Formula; Case; Functional; Remark; Initial-state contribution to the Ga 1s binding energy shift from the average over Ga atoms in the defect-free film [eV]; Initial-state ΔBE(Ga 1s) vs. the same atom without the defect [eV]
amorphous In-Ga-O with In:Ga = 1:5; "Ga atom (bonded to 4 O; 3.19 Å from the defect) at an O vacancy with one H 2.8 Å away (charge -1; as H on metal; the missing O was bonded to 3 Ga; the metals nearest to the vacant site are Ga at 1.5 Å, Ga at 1.7 Å, Ga at 2.2 Å, Ga at 3.2 Å and Ga at 3.3 Å)"; r²SCAN; "not checked against measurements; a learned potential made the glass; metals trap two of the electrons, and in HSE06 such forms are almost never as stable as charge +1; without the cell's charged background, about 0.2 eV higher per unit of positive charge; with the core hole its sign may differ"; 0.04; 0.15